Simulation summary

* Cd2Zn5S6Te (R3m, no. 160), neutral vacant Cd site (site 2 of 2), 42 atoms per supercell, pure elements as reference: HSE06 (remark: doubtful: it includes the strain energy of another functional's geometry) E_form 4.10 eV
* MnC4N6 (P42/mnm), P substituting for N (next to 1 C), 1 in 24: r²SCAN+rVV10 (remark: not the ground state) energy of substitution 1.51 eV